Simulation summary

compound & symmetry & case & method & substitution energy [eV] \\
\hline
CaLaAl2Si2 & P-3m1 & Zr substituting for Ca, 1 in 4 & OFR2 & 0.15 \\